DFT results

compound, space group, system, functional, remark, net spin magnetic moment per cell [Bohr magnetons], highest spin magnetic moment among all atomic sites [Bohr magnetons]
bismuth tellurium chloride, "P6_3mc, hexagonal", "Se_Cl center, 1 in 8", PBE+D3(BJ), "doubtful: the moment doesn't fit the electron count, so bands are partly filled on this k-mesh", 0.886, 0.199
Mg8S7Se, "P3m1, trigonal", "V_Mg^× center (site 4 of 8), 48-atom cell", AM05, -, 1.999, 0.441
ScInGaN3, "P3m1, trigonal", "Zn_Ga center, 1 in 4", PBE, doubtful, 0.277, 0.040
ScGaAl2O6, "R3, rhombohedral", "H_i^× center, 40-atom cell", LDA, -, 1, 0.289
cobalt(II) aluminate, "Fd-3m, cubic", "Au_Co center, 1 in 4", LDA+U, -, 2.001, 2.736
HfZrSi2O8, "I-4m2, tetragonal", "V_Si^× center (site 2 of 2), 36-atom cell", r²SCAN+D3(BJ), -, 4, 0.830
Li2MnF4, "Cmmm, orthorhombic", "Mn_Li^× center, 28-atom cell", PBEsol, -, 24, 4.538
Hf3ZrSe8, "P-3m1, trigonal", "V_Hf^× center (site 2 of 2), 36-atom cell", PBE+D3(BJ), "doubtful: the moment doesn't fit the electron count, so bands are partly filled on this k-mesh", 1.745, 0.177
Fe2Co4InSb, "R-3m, rhombohedral", "Sn_In center, 1 in 4", PBE, -, 45.5, 2.946
ScAlSb2, "R3m, rhombohedral", "Ca_Sc center, 1 in 7", r2SCAN, "doubtful: the moment doesn't fit the electron count, so bands are partly filled on this k-mesh", 0.501, 0.038
strontium cerium oxide, "P3m1, trigonal", "V_Sr^× center, 45-atom cell", r2SCAN, -, 2, 0.526
aluminium nitride, "F-43m, cubic", "Li_i^× center, 32-atom cell", MS2, doubtful, 0.207, 0.002